[revTPSS] bismuthinite (Bi2S3) in Pnma, orthorhombic: elastic constant C33 = 62.7 GPa, elastic constant C44 = 32.8 GPa, elastic constant C66 = 11.9 GPa
[OFR2] ZrSiS in P4/nmm: elastic constant C33 = 223 GPa, elastic constant C44 = 96.2 GPa, elastic constant C66 = 130 GPa
[HSE] B3 BeTe: elastic constant C33 = 104 GPa, elastic constant C44 = 53.2 GPa, elastic constant C66 = 53.2 GPa
[r2SCAN+D3] sylvanite AgAuTe4: elastic constant C33 = 86.7 GPa, elastic constant C44 = 16.7 GPa, elastic constant C66 = 28.8 GPa